Simulation summary

CuPd5Se8 [C2/m], slab: large | RPBE (remark: +4.16 eV on another face) | energy of adsorption of OOH (GGA-RPBE) 4.42 eV
K2Pt3Te4(001) slab [Fmmm] | RPBE (remark: relaxed again to a c axis 12% longer than its try's) | energy of adsorption of OOH (GGA-RPBE) 4.19 eV
LiAg3In [P2_1/m] | RPBE (remark: +2.92 eV and +3.03 eV on other faces) | energy of adsorption of OOH (GGA-RPBE) 3.26 eV
TaNiAs [Pnma] | RPBE (remark: +2.54 eV on another face) | energy of adsorption of OOH (GGA-RPBE) 2.13 eV
Pd3Te2(130) slab [Cmcm], slab: large | RPBE | energy of adsorption of OOH (GGA-RPBE) 4.44 eV